First-principles data

Calculations on monoclinic C9H4I2OS2 [P21/c] with r2SCAN+rVV10 yield an E_f of 0.10 eV per atom.
With r²SCAN, we obtain for monoclinic HfTi2Ni3PdAs4 [Pm] a bulk modulus B of 146 GPa.